- a-InGaZnO4 model prepared by cooling at 3 K/ps, O atom (bonded to 2 In and 2 Zn at 1.98 to 2.29 Å), quenched structure 8, no defects: r2SCAN with semicore states (remark: such values missed their lab check; a learned potential made the glass) quadrupole coupling C_Q of ¹⁷O 1.70 MHz